rev-vdW-DF2 gives the surface reaction Al(CH3)3I* → Al(CH3)3* + I* over η2-CuAl(001) (Al/Cu termination, b < c < a setting) (remark: this method puts whole depositions too far uphill) a ΔE_rxn (species adsorbed separately) of -0.44 eV.

ωB97M-V//r²SCAN+rVV10 with a CCSD(T) cluster correction predicts that the etch step (*N)2(*NH)SiF + HF(g) + HF(g) → (*N)2SiF2···*NH2 + HF(g) (HF adding across the Si-N back bond (to *NH), with a second HF as the proton's relay) on β-Si3N4 (0001) slab with 6.0 surface NH2 and 6.0 surface NH per square nanometer (lateral cell area of 1.50 nm²) (remark: not checked against measurements) has a reaction energy at infinite separation of both reactants and products of 0.28 eV, an energy of the adsorbed product state with respect to the separated reactants of -0.37 eV and a product desorption energy of 0.65 eV.